Calculated properties

According to DFT (PBEsol), tetragonal Ba2CoSi2O7 ([110]–[001] shear strain: +4.5%) has a maximum local spin moment of 2.541 Bohr magnetons, an energy difference ΔE with respect to the unstrained lattice of 4.018 meV per atom and a shear stress σ_s of 1.880 GPa.